crystal & space group & method & remark & calculated band-gap energy [eV] & experiment \\
\hline
Li₃Pm₂ErSe₆ & C2/m, no. 12 & hybrid DFT (HSE06) & 4f levels left out & 2.2 & - \\
CsCe₂Cl₆ & P3̄1m, no. 162 & hybrid DFT (HSE06) & - & 0.8 & - \\
K₃SmF₆ & P2₁/c, no. 14 & hybrid DFT (HSE06) & 4f levels left out & 8.6 & - \\
BaCo₂(PO₄)₂ & R3̄, no. 148 & hybrid DFT (HSE06) & - & 4.0 & - \\
CsTlNpTe3 & P21/m & hybrid DFT (HSE06) & - & 0.0 & - \\
YAlSe₃ & Cm, no. 8 & hybrid DFT (HSE06) & - & 2.0 & - \\
Er(ClO₄)₃ & P6₃/m, no. 176 & hybrid DFT (HSE06) & 4f levels left out & 7.3 & - \\
ordered NiSb₁.₅As₀.₅ & Pm, no. 6 & DFT (r2SCAN) & - & 0.0 & - \\
Ti₆NbBi & Amm2, no. 38 & DFT (r2SCAN) & - & 0.0 & - \\
Ti₄CuGa & Cmmm, no. 65 & DFT (r2SCAN) & - & 0.0 & - \\
YBi3Se6 & P21/m & hybrid DFT (HSE06) & - & 1.4 & - \\
Cs3Ag2CdCl9 & P-3m1 & hybrid DFT (HSE06) & - & 0.0 & - \\
Ti₂Fe₃Si & P6₃/mmc, no. 194 & DFT (r2SCAN) & - & 0.0 & - \\
LaPdCuAl₅ & Imm2, no. 44 & DFT (r2SCAN) & - & 0.0 & - \\
Rb₃La₂ErSe₆ & C2/m, no. 12 & hybrid DFT (HSE06) & 4f levels left out & 2.9 & - \\
C₉H₁₇B₉FeO₂ & P1̄, no. 2 & hybrid DFT (HSE06) & - & 3.9 & - \\
CaMnTeO₆ & P312, no. 149 & GW (G0W0 from r²SCAN) & - & 4.4 & - \\
NaAl₁₁O₁₇ (sodium beta-alumina) & R3m, no. 160 & hybrid DFT (HSE06) & - & 6.4 & NaAl11O17 (β-alumina, P63/mmc): band gap 6.0 eV \\
Ba₃Ga₂SnO₈ & P3̄m1, no. 164 & hybrid DFT (HSE06) & - & 3.9 & - \\
LaAsSe & Cmce, no. 64 & hybrid DFT (HSE06) & - & 0.0 & - \\
Pd2Se3S & C2/m & r²SCAN+rVV10 & - & 0.0 & - \\
Mn3OF5 & P-1 & hybrid DFT (HSE06) & - & 0.0 & - \\
ordered K₂AgAs₀.₅P₀.₅ & Amm2, no. 38 & r²SCAN+rVV10 & - & 1.4 & - \\
Li₆TeS₂ & I4/mmm, no. 139 & hybrid DFT (HSE06) & - & 3.1 & - \\
Pd₇SnAs₂Te₂ & I4/mmm, no. 139 & hybrid DFT (HSE06) & - & 0.0 & - \\
AgNpSbS4 & Imma & hybrid DFT (HSE06) & - & 1.2 & - \\
RbBa₂ReO₆ & P2₁/c, no. 14 & hybrid DFT (HSE06) & - & 3.5 & - \\
Ag12GaAl6 & R-3 & DFT (r2SCAN) & - & 0.0 & - \\
LiNiMnO₄ & Imma, no. 74 & hybrid DFT (HSE06) & - & 2.0 & - \\
Ba₂ScPuO₆ & P1̄, no. 2 & hybrid DFT (HSE06) & - & 2.9 & - \\
Cs3Pa3US8 & R-3m & hybrid DFT (HSE06) & - & 0.0 & - \\
BaAg4Br6 & I-42m & hybrid DFT (HSE06) & - & 3.1 & - \\